With DFT (PBEsol), we obtain for Al substituting for Sn in SnSi2 (I-4m2) (1 in 10) a substitution energy of 0.34 eV.
With DFT (PBEsol), we obtain for an indium-on-silicon substitution (10-fold site) in TaTiSi4 (F222) (1 in 24) a substitution energy of 1.83 eV.
Calculations on Ti substituting for Hf in HfNbCN (R3m) (1 in 7) with DFT (LDA) yield a substitution energy of 0.28 eV.
Calculations on a fluorine-on-oxygen substitution in BiY2O2 (I4/mmm) (under -0.75% of biaxial strain in the (001) plane (on the ordered crystal's own axes), 1 in 10) with DFT (PBE) (remark: doubtful: it includes the strain energy of another functional's geometry) yield a substitution energy of 0.05 eV.